First-principles data

compound; symmetry; case; theory; remark; result
(100)-oriented YBO2Se surface; Cmc21, orthorhombic; thickness t = 5.6 Å; r²SCAN; -; surface energy 0.43 J/m²
Sc5Co4Ga; P4/mmm, tetragonal; -; r²SCAN; -; "lattice constant a 3.169 Å; lattice constant c 16.16 Å; density 5.426 g/cm³; mean distance to the nearest neighbour 2.722 Å; shortest distance between two atoms 2.672 Å"
AuN2Te; P-1, triclinic; -; r²SCAN+rVV10; doubtful: it includes the strain energy of another functional's geometry; energy of formation -0.01 eV per atom
ordered RbCl0.8I0.2; C2/m, monoclinic; -; LDA; doubtful: it includes the strain energy of another functional's geometry; energy of formation -2.01 eV per atom
(11-20)-oriented NaLi4NBr2 surface; R-3m, rhombohedral; thickness t = 7.6 Å; HSE; -; surface energy 0.27 J/m²
Ta5Ga3; I4/mcm; (101) surface, 11.3 Å film; PET-OMat-S (machine-learned potential); -; surface energy 2.10 J/m²
TiAu2Sn; P4/mmm; neutral Ti-on-Au antisite, 32-atom cell, from the pure elements; r²SCAN; -; defect formation energy -0.50 eV
(10-10)-oriented Ca3Bi2Sb surface; P63/mcm, hexagonal; thickness t = 7.2 Å; GGA-PBEsol; -; surface energy 0.62 J/m²
β-molybdenum digermanide; I4/mmm, tetragonal; Hf substituting for Mo, site fraction 1/16; SOGGA; doubtful: it includes the strain energy of another functional's geometry; substitution energy -0.10 eV
In2Ga5P3Sb4; Cm, monoclinic; O substituting for P (next to 4 In), site fraction 1/9; HSE; -; theoretical gap between filled and empty levels 0.000 eV
Pd5HgAs; P4/mmm, tetragonal; Cu substituting for Pd (12-fold site), site fraction 1/20; GGA-PBEsol; -; density of states within about 0.4 eV of the Fermi level 0.370 states/eV per atom
Na2CrF4; P21/c, monoclinic; -; r²SCAN+rVV10; -; largest spin moment on one atom 3.264 μB